formula	space group	functional	result
silver zinc phosphate (AgZnPO<sub>4</sub>)	P2<sub>1</sub>	r2SCAN shifted to the HSE06 gap	n (E ∥ b, λ = 589 nm) 1.72; refractive index (589 nm, 10° from c) 1.73; real part of the refractive index at 589 nm with the electric field 11° off the a axis 1.74
La2YRhO6	P21/c	r2SCAN shifted to the HSE06 gap	refractive index at 589 nm normal to the ab plane 2.19; a-axis refractive index at 589 nm 2.21; n (E ∥ b, λ = 589 nm) 2.23
CrSrF<sub>4</sub>	I4/mcm	r2SCAN+U shifted to the HSE06 gap	ordinary index n<sub>o</sub> at 589 nm (E ⊥ c) 1.51; n (E ∥ c, λ = 589 nm) 1.50
tricalcium dinitride (Ca<sub>3</sub>N<sub>2</sub>)	Pbcn	r2SCAN shifted to the HSE06 gap	a-axis refractive index at 589 nm 2.57; n (E ∥ b, λ = 589 nm) 2.53; n (E ∥ c, λ = 589 nm) 2.60
Pd<sub>2</sub>LaF<sub>8</sub>	C2/m	r2SCAN shifted to the HSE06 gap	n(589 nm) nearly ⊥ bc 1.80; n (E ∥ b, λ = 589 nm) 1.82; refractive index (589 nm, 7° from c) 2.16
Al<sub>2</sub>BaP<sub>2</sub>	P2<sub>1</sub>/m	r2SCAN shifted to the HSE06 gap	real part of the refractive index at 589 nm with the electric field 33° off the a axis 3.58; n (E ∥ b, λ = 589 nm) 3.62; refractive index (589 nm, 36° from c) 4.24
Li<sub>3</sub>NiAsO<sub>7</sub>C	P2<sub>1</sub>/m	r2SCAN+U shifted to the HSE06 gap	n (E ∥ b, λ = 589 nm) 1.65; real part of the refractive index at 589 nm with the electric field 15° off the a axis 1.72; refractive index (589 nm, 10° from c) 1.76
TiRb<sub>3</sub>Cl<sub>6</sub>	C2/c	r2SCAN+U+rVV10 shifted to the HSE06 gap	refractive index (589 nm, 31° from c) 1.72; n (E ∥ b, λ = 589 nm) 1.72; real part of the refractive index at 589 nm with the electric field 41° off the a axis 1.73
ScAgSrTe<sub>2</sub>Se	Cmcm	r2SCAN+rVV10 shifted to the HSE06 gap	a-axis refractive index at 589 nm 3.42; n (E ∥ b, λ = 589 nm) 3.41; n (E ∥ c, λ = 589 nm) 3.36
CeSeCl	P2<sub>1</sub>/c	r2SCAN+rVV10 shifted to the HSE06 gap	refractive index at 589 nm normal to the bc plane 2.06; n (E ∥ c, λ = 589 nm) 2.19; n (E ∥ b, λ = 589 nm) 2.20
C<sub>6</sub>H<sub>6</sub>CdINO<sub>3</sub>	P-1	r2SCAN+rVV10 shifted to the HSE06 gap	n(589 nm) nearly ⊥ bc 1.67; principal refractive index at 589 nm (52° from b) 1.88; refractive index (589 nm, 38° from c) 1.92
Tl2UCl4F2	C2/m	r2SCAN+rVV10 shifted to the HSE06 gap	refractive index (589 nm, 46° from c) 1.81; principal refractive index at 589 nm (13° from b) 1.89; real part of the refractive index at 589 nm with the electric field 40° off the a axis 1.90
Al<sub>11</sub>AgO<sub>17</sub>	Ama2	r2SCAN shifted to the HSE06 gap	a-axis refractive index at 589 nm 1.67; n (E ∥ b, λ = 589 nm) 1.66; n (E ∥ c, λ = 589 nm) 1.66
UInCl<sub>4</sub>	C2/c	r2SCAN+U shifted to the HSE06 gap	refractive index (589 nm, 36° from c) 1.95; n (E ∥ b, λ = 589 nm) 1.96; real part of the refractive index at 589 nm with the electric field 19° off the a axis 2.00
WLa<sub>6</sub>O<sub>12</sub>	R-3	r2SCAN shifted to the HSE06 gap	ordinary index n<sub>o</sub> at 589 nm (E ⊥ c) 2.11; n (E ∥ c, λ = 589 nm) 2.07
Be<sub>2</sub>PbK<sub>2</sub>F<sub>8</sub>	R-3m	r2SCAN shifted to the HSE06 gap + spin-orbit coupling	ordinary index n<sub>o</sub> at 589 nm (E ⊥ c) 1.55; n (E ∥ c, λ = 589 nm) 1.56
SrCo<sub>3</sub>C<sub>4</sub>O<sub>12</sub>	R3	r2SCAN+U shifted to the HSE06 gap	ordinary index n<sub>o</sub> at 589 nm (E ⊥ c) 1.83; n (E ∥ c, λ = 589 nm) 1.63
CdLaCsSe<sub>3</sub>	Cmcm	r2SCAN+rVV10 shifted to the HSE06 gap	a-axis refractive index at 589 nm 2.46; n (E ∥ b, λ = 589 nm) 2.33; n (E ∥ c, λ = 589 nm) 2.47
Mn<sub>2</sub>SrS<sub>4</sub>	Fdd2	r2SCAN shifted to the HSE06 gap	a-axis refractive index at 589 nm 3.73; n (E ∥ b, λ = 589 nm) 2.32; n (E ∥ c, λ = 589 nm) 2.78
Cu<sub>2</sub>BiKCl<sub>6</sub>	R-3	r2SCAN+rVV10 shifted to the HSE06 gap	ordinary index n<sub>o</sub> at 589 nm (E ⊥ c) 2.06; n (E ∥ c, λ = 589 nm) 1.86
C22H32CoN2O10	P1	r2SCAN+rVV10 shifted to the HSE06 gap	principal refractive index at 589 nm (26° from b) 1.57; real part of the refractive index at 589 nm with the electric field 32° off the a axis 1.67; refractive index (589 nm, 36° from c) 1.72
Al<sub>3</sub>SnB<sub>4</sub>O<sub>12</sub>	R32	r2SCAN shifted to the HSE06 gap	ordinary index n<sub>o</sub> at 589 nm (E ⊥ c) 1.68; n (E ∥ c, λ = 589 nm) 1.54
BaSrYNbO6	P-1	r2SCAN shifted to the HSE06 gap	principal refractive index at 589 nm (37° from b) 2.07; refractive index (589 nm, 12° from c) 2.07; real part of the refractive index at 589 nm with the electric field 35° off the a axis 2.09
WZrBa<sub>2</sub>O<sub>6</sub>	I4/mmm	r2SCAN+U shifted to the HSE06 gap	ordinary index n<sub>o</sub> at 589 nm (E ⊥ c) 2.55; n (E ∥ c, λ = 589 nm) 2.71
Bi<sub>2</sub>WO<sub>10</sub>Te<sub>2</sub>	C2/c	r2SCAN+rVV10 shifted to the HSE06 gap	n (E ∥ b, λ = 589 nm) 2.34; n(589 nm) nearly ⊥ bc 2.37; refractive index (589 nm, 5° from c) 2.41
Tb<sub>2</sub>LaRb<sub>3</sub>Se<sub>6</sub>	C2/m	r2SCAN+rVV10 shifted to the HSE06 gap	refractive index at 589 nm normal to the ab plane 2.29; n (E ∥ b, λ = 589 nm) 2.45; a-axis refractive index at 589 nm 2.45
Ba6RhP2Br3	C2/m	r2SCAN+rVV10 shifted to the HSE06 gap	refractive index n for 589 nm light polarised almost normal to the a–b plane 3.28; real part of the refractive index at 589 nm with the electric field 4° off the a axis 3.56; n (E ∥ b, λ = 589 nm) 3.62
Hf<sub>2</sub>Ba<sub>3</sub>Se<sub>7</sub>	Cmmm	r2SCAN+rVV10 shifted to the HSE06 gap	a-axis refractive index at 589 nm 3.29; n (E ∥ b, λ = 589 nm) 3.61; n (E ∥ c, λ = 589 nm) 3.67
Cr<sub>3</sub>ScMg<sub>2</sub>S<sub>8</sub>	R-3m	r2SCAN shifted to the HSE06 gap	ordinary index n<sub>o</sub> at 589 nm (E ⊥ c) 2.72; n (E ∥ c, λ = 589 nm) 2.68
C<sub>10</sub>H<sub>10</sub>N<sub>2</sub>O<sub>8</sub>S<sub>2</sub>Zn	P-1	r2SCAN+rVV10 shifted to the HSE06 gap	real part of the refractive index at 589 nm with the electric field 19° off the a axis 1.56; refractive index at 589 nm normal to the ab plane 1.81; principal refractive index at 589 nm (22° from b) 1.92
LaCuSe2	P21/c	r2SCAN+rVV10 shifted to the HSE06 gap	n (E ∥ b, λ = 589 nm) 3.45; n(589 nm) nearly ⊥ bc 3.52; refractive index (589 nm, 8° from c) 3.53
U<sub>2</sub>CdBa<sub>3</sub>S<sub>9</sub>	P-3m1	r2SCAN+rVV10 shifted to the HSE06 gap	ordinary index n<sub>o</sub> at 589 nm (E ⊥ c) 2.92; n (E ∥ c, λ = 589 nm) 2.83